Within r2SCAN+rVV10, an orthorhombic Ag2SiO3(010)/cubic Na2S(110) stack is found to have a work of separation of 1.12 J/m2, a minimum atom–atom distance between film and substrate of 2.13 Å and an interface dipole of 1.57 eV.